Task: estimate the r2SCAN result for SrPd2Sn2 (space group C2/m).
Answer: closest Pd–Sn contact distance 2.66 Å and closest Sr–Pd contact distance 3.29 Å

Task: estimate the r2SCAN result for Hg2W2O7 (space group P2/c).
Answer: electron occupation of the 5d subshell per mercury atom 9.9, normalized first moment of the occupied Hg 5d projected density of states about the VBM -5.17 eV, electron occupation of the 5d subshell per tungsten atom 3.1, normalized first moment of the occupied W 5d projected density of states about the VBM -4.50 eV, electron occupation of the 2p subshell per oxygen atom 4.8 and normalized first moment of the occupied O 2p projected density of states about the VBM -2.90 eV

Task: estimate the r²SCAN+rVV10 result for 3R-Nb2CS2.
Answer: density of states at the Fermi level 0.31 per eV per atom

Q: What does r²SCAN shifted to the HSE06 gap give for Na2Cu2NpS4 (space group C2/m)?
A: The calculated excess of the optical onset over the energy gap is 0.24 eV, the lowest photon energy with direct absorption coefficient α_dir ≥ 10 μm⁻¹ is 2.38 eV, the direct contribution to the absorption coefficient at 589 nm is 5.0 per μm and the ideal solar conversion efficiency of a 0.5 micron thick PV cell without phonon-assisted absorption is 22.2 %.